| compound | space group | theory | D$_{calc}$ [g/cm³] | energy relative to competing phases [meV per atom] | cohesive energy [eV/atom] | DOS at E$_{F}$ [per eV per atom] |
|---|---|---|---|---|---|---|
| hexagonal GaNbScC | P-6m2, hexagonal | r2SCAN | 5.90 | 41 | 5.90 | 0.32 |